First-principles data

Q: What does r²SCAN give for tetragonal Al1 Au4 Ba2 Zn3 in P$\bar{4}$m2, #115?
A: The ρλ product along the least favorable axis is 27.3 ×10⁻¹⁶ Ω m².

Task: estimate the r²SCAN result for tetragonal B2 Co5 Ti2 Zn1 in P4/mbm, #127.
Answer: ρλ product along the least favorable axis 113 ×10⁻¹⁶ Ω m²

Q: What does r²SCAN give for La2NiSi in R3m?
A: The V/N is 28.2 Å³ per atom.

Task: estimate the r²SCAN result for rhombohedral N8 Sr4 Th3 U1 in R$\bar{3}$m, #166.
Answer: U-site μ$_{spin}$ magnitude (incl. SOC) 0.95 μ_B and total spin magnetization with SOC 1.17 μB per formula unit

Task: estimate the r²SCAN result for trigonal Mn1 O6 Ru1 Tl1 in P312, #149.
Answer: m$_{h}$ (∥ ab) 3.7 mₑ and effective mass of holes in the c direction 6.1 mₑ

Q: What does r²SCAN give for monoclinic Au2 Sn3 in C2/m, #12?
A: The N(E$_{F}$) is 0.37 per eV per atom.

Task: estimate the r2SCAN+rVV10 result for monoclinic C$_{16}$H$_{12}$N$_{2}$ in P2$_{1}$/c, #14.
Answer: number of 2p electrons per carbon atom in filled states 2.8, occupied C 2p band centre relative to the VBM -4.23 eV, number of 1s electrons per hydrogen atom in filled states 0.7, occupied H 1s band centre relative to the VBM -5.00 eV, number of 2p electrons per nitrogen atom in filled states 3.5 and occupied N 2p band centre relative to the VBM -2.80 eV

Task: estimate the r²SCAN result for monoclinic O7 Si2 Sm2 in P2$_{1}$/c, #14.
Answer: electron effective mass along b 1.1 mₑ, electron eff. mass (6° off the (100) normal) 4.5 mₑ and electron effective mass in a direction tilted 6 degrees from the c axis 5.8 mₑ

Q: What does r²SCAN give for cubic Ru3 Y4 in I$\bar{4}$3m, #217?
A: The interband imaginary permittivity ε″ at 0.5 eV is 35, the interband imaginary permittivity ε″ at 0.75 eV is 11, the interband imaginary permittivity ε″ at 1 eV is 31, the interband imaginary permittivity ε″ at 1.25 eV is 27, the interband imaginary permittivity ε″ at 1.5 eV is 20 and the interband imaginary permittivity ε″ at 2 eV is 21.

Q: What does r²SCAN give for tetragonal Al2 Pd9 Sb1 in P4/mmm, #123?
A: The plasma energy is 3.44 eV, the rms Fermi velocity ⟨v_F²⟩^(1/2) is 3.27 ×10⁵ m/s, the ρ$_{0}$ × λ is 16.2 ×10⁻¹⁶ Ω m², the min. plasma freq. is 3.25 eV, the maximum plasma frequency is 3.54 eV and the product of resistivity and electron mean free path along the most favourable axis is 16.1 ×10⁻¹⁶ Ω m².

Q: What does r²SCAN give for RhSn2 in Cmce?
A: The average Bader charge of Rh is -0.88 e and the average Bader charge of Sn is 0.44 e.

Q: What does r²SCAN give for Li2Ti2CoRhSn2 in P-4m2?
A: The calculated lowest direct bandgap is 1.30 eV and the calculated SOC-corrected band gap is 0.93 eV.

Task: estimate the r²SCAN result for hexagonal Ir1 Ru3 in P6$_{3}$/mmc, #194.
Answer: number of 4d electrons per ruthenium atom in filled states 7.1, ruthenium 4d band centre (filled states only, Fermi level at zero) -3.43 eV, number of 5d electrons per iridium atom in filled states 7.8 and iridium 5d band centre (filled states only, Fermi level at zero) -4.06 eV

Task: estimate the r2SCAN+rVV10 result for triclinic C$_{28}$H$_{29}$NO$_{5}$ in P1, #1.
Answer: number of 2p electrons per nitrogen atom in filled states 3.4 and occupied N 2p band centre relative to the VBM -5.18 eV

Task: estimate the r2SCAN+rVV10 result for rhombohedral Bi2 Hg1 Sn1 in R$\bar{3}$m, #166.
Answer: ρλ product along the least favorable axis 9.61 ×10⁻¹⁶ Ω m²

Task: estimate the r2SCAN+U result for trigonal Cr1 Nb1 O6 Pb1 in P$\bar{3}$1c, #163.
Answer: calculated band gap 1.03 eV